crystal & system & theory & remark & result \\
\hline
alpha-Ge & nearest-neighbor S$_{\mathrm{Ge}}$–O$_{\mathrm{i}}$ pair, at the measured lattice, charge +2 & r²SCAN & - & Bader charge of one Ge atom 1.6 Å from the defect center 0.82 e; average net Bader charge of 2 germanium atoms at a distance of 2.8 Å from the defect centre 0.22 e; Bader charge of one Ge atom 3.2 Å from the defect center 0.55 e; Bader charge of one Ge atom 3.5 Å from the defect center -0.01 e; average Bader charge of 3 Ge atoms 3.6 Å from the defect center (lower-valued of 2 types at that distance) 0.01 e; Ge QTAIM charge (single atom, 3.6 Å from the defect centre, higher-valued of 2 site types there) 0.24 e \\
rutile GeO$_{2}$ & nearest-neighbor V$_{\mathrm{O}}$–V$_{\mathrm{O}}$ pair, charge 0, atom: Ge with 3 O at 1.87 to 1.96 Å, 1.3 Å from the defect & r²SCAN & the vacancy's electrons may be shared out unevenly & ground-state q$_{Bader}$(Ge) 1.49 e; change in Ge Bader charge relative to the perfect crystal -1.09 e \\